Calculated properties

With r2SCAN on HSE06 geometries, we obtain for Si_Hf–La_Zr in ordered Hf0.5Zr0.5O2 (Pc, no. 7) (polar orthorhombic phase, Hf and Zr in alternate (001) planes, charge 0, spin 1/2, about C1 symmetry, nucleus: O with 2 Hf at 2.09 to 2.22 Å, 1 O at 2.19 Å and 1 Zr at 2.20 Å, 2.19 Å from the atom with the most spin) (remark: a lower, rearranged state exists) an eQV_zz/h at the ¹⁷O nucleus of -4.39 MHz and a spin density integrated over the atom's Voronoi cell of 0.359 electrons. With r2SCAN meta-GGA, we obtain for an O atom (bonded to 1 In and 2 Ga; 3.38 Å from the defect) at interstitial H (charge -1; as H on metal; nearest metals Ga at 1.8 Å, In at 2.1 Å, In at 2.3 Å, In at 3.0 Å and Ga at 3.3 Å) in amorphous In-Ga oxide (In:Ga = 1:1) (remark: not checked against measurements; a learned potential made the glass; usually not the lowest form at this charge; without the cell's charged background, about 0.2 eV higher per unit of positive charge; with the core hole its sign may differ) an initial-state O 1s core-level binding energy shift relative to the O average in the defect-free film of -0.78 eV and an initial-state contribution to the O 1s binding energy shift, referenced to the same atom with no defect present of -0.36 eV. Calculations on an ordered alloy with Ti on 1 of 16 W sites in W (Im-3m) (neutral W15Ti cell of symmetry Pm-3m, in tension along [100], other stresses relaxed) with DFT (PBEsol) (remark: not checked against measurements; earlier instabilities weren't tested) yield an ideal strength in tension (first peak of the true stress vs. strain curve) of 31.1 GPa, an engineering tensile strain at peak stress of 15 % and a change in ideal tensile strength relative to the pure host of 4.3 %. With ωB97M-V/SMD//B3LYP-D4, we obtain for the oxidative attack of H2O2 on the Al–N bond of the AlCl2(H2O)–NH2 cluster model of AlN in water (reactants plus 3 explicit H2O, etchant conc. 1 M, multistep oxidative route) (remark: this method missed its lab check; probably too high, as this functional overestimates saddles with a long O-O bond; includes the metal's uptake of water; the metal may hold too few waters) a Gibbs energy of the second transition state relative to the separated reactants, N-O forms, Al-N breaks, O-O breaks and 2 H transfers, 25 °C of 159.4 kJ mol⁻¹. With DD-r2SCAN, we obtain for Zn on In's site next to Zn on In's site in bixbyite In2O3 (Ia-3) (in its lowest form at each charge) (remark: not checked against measurements) a lowest principal elastic dipole moment at charge 0 (positive sign: defect expands the lattice) of -13.1 eV, a middle principal value of the elastic dipole tensor Pij at q = 0 (positive = expands the crystal) of -7.0 eV and an elastic dipole tensor, max. principal value (q = 0, > 0 for expansion) of -2.4 eV. With HSE06 on r2SCAN+rVV10 geometries, we obtain for Ca/Nb co-doped rocksalt GaN with 8.33% Ca and 4.17% Nb on the cation sites (relaxed lattice parameters and positions (zero stress), one Ga42Ca4Nb2N48 SQS, no configurational averaging) (remark: not checked against measurements) a valence band edge relative to the wurtzite VBM, with levels aligned at the anions of -0.08 eV and a shift of the conduction band minimum from its wurtzite-phase value, referenced to the anions of -0.60 eV. With DD-r2SCAN, we obtain for O_C in diamond (carbon) (spin-polarized, total moment 0 μB at charge state 0 and 1 μB at charge state -1) (remark: the spin is unsure; may be a broken-symmetry spin state; other motions may carry the capture; such barriers missed their lab check, and real ones can be far lower) a non-radiative electron-capture barrier by Marcus theory, starting from charge state 0 of 1.37 eV. Calculations on Cu_i–C_O in monoclinic hafnium dioxide (charge 0, spin 1/2, on the O site with 4 Hf at a mean 2.20 Å, about C1 symmetry, nucleus: Cu with 1 C at 1.87 Å, 2 O at 1.91 to 1.98 Å and 3 Hf at 2.59 to 2.72 Å, part of the defect, 1.87 Å from the atom with the most spin) with HSE06 hybrid DFT yield a spin density integrated over the atom's Voronoi cell of 0.112 electrons, a s contribution to the site's PAW-sphere spin magnetisation of -0.003 electrons, a PAW-sphere p spin population of the atom of -0.004 electrons and a Nd↑ − Nd↓ in the atom's PAW sphere of 0.124 electrons.